Calculated properties

revPBE gives the (010) surface of Na2LiN3O6 (space group Imm2) (10.3 Å film) a theoretical E<sub>gap</sub> of 2.38 eV.
LDA predicts that a (10-11)-oriented film of lithium metaniobate (thickness ≈ 9 Å, Se substituted for the outermost O) has an IP of 6.85 eV.
r2SCAN predicts that a (100) slab of Ag<sub>2</sub>GeS<sub>3</sub> (space group Cmc2<sub>1</sub>) (5.8-Å-thick slab) (remark: doubtful: it includes the strain energy of another functional's geometry) has a surface energy of 0.20 J/m².
rev-vdW-DF2 predicts that a freestanding sheet of Fe<sub>2</sub>SSe (space group P4mm) (3-layer slab) (remark: doubtful) has an electron work function of 4.57 eV.